Calculated properties

Crystal & Symmetry & System & Theory & Remark & Result \\
\hline
Au₄Ag₃In₂(100) surface & C2/m & 8.8 Å thick layer & GGA-PBEsol & doubtful & mean density of states in a window of roughly ±0.2 eV centred on E_F 0.311 states/eV per atom \\
NaO & P63/mmc & N substituting for O, 1 in 16 & BLYP+D3(BJ) & - & total spin moment m_s of the cell 1 Bohr magnetons; largest atomic spin magnetic moment 0.673 Bohr magnetons \\
MgCdZn2SeS3 & Cm & - & r²SCAN & doubtful: it includes the strain energy of another functional's geometry & ΔE_f -1.02 eV per atom \\
Ca2Co4Ge3P & P4mm & Ni substituting for Co (next to 2 Ge and 2 P), 12.5% Ni & GGA-PBEsol & - & mean density of states in a window of roughly ±0.4 eV centred on E_F 0.599 states/eV per atom; spin polarization near E_F 3.76 %; total spin moment m_s of the cell 1.498 Bohr magnetons; largest atomic spin magnetic moment 0.453 Bohr magnetons \\
Ga₄P₃Sb & P3m1 & neutral P vacancy (V_P) (site 3 of 3), 32-site supercell & r²SCAN & doubtful & total spin moment m_s of the cell 0.445 Bohr magnetons; largest atomic spin magnetic moment 0.042 Bohr magnetons \\
La₆As₂S & C2/m & - & GGA-PBEsol & - & mean density of states in a window of roughly ±0.4 eV centred on E_F 1.019 states/eV per atom; Hill shear modulus 22.62 GPa; polycrystalline Young's modulus (Hill) 58.82 GPa; maximum phonon frequency at Γ (simulation cell) 300.8 1/cm; Poisson's ratio (Voigt–Reuss–Hill average) 0.300; polycrystalline longitudinal sound velocity 3.492 km/s \\
luzonite Cu₃AsS₄ & - & Mg on the Cu site (Mg_Cu) (site 1 of 2), 1 of 15 replaced & HSE & doubtful: it includes the strain energy of another functional's geometry & ΔE_sub -1.14 eV \\
FePt₈(110) surface & I4/mmm & 11.7 Å thick layer & HSE & - & theoretical band gap E_g 0.00 eV \\